Computed values

compound, symmetry, case, method, remark, ⁷³Ge Fermi contact hyperfine interaction [MHz], anisotropic ⁷³Ge hyperfine coupling constant b (A∥ = a + 2b) [MHz]
diamond-cubic Ge, Fd-3m, "Bi on Ge's site next to a vacancy of Ge, at the measured lattice, charge -2, spin 1/2, about Cs symmetry, nucleus: Ge with 3 Ge at 2.44 to 2.45 Å and 1 Bi at 2.73 Å, 4.62 Å from the atom with the most spin, mean of 2 alike", DD-PBE0 on HSE06 geometries, probably depends on the cell's size; sensitive to the k-mesh; the isotropic part lacks core polarization, -1.89, -1.20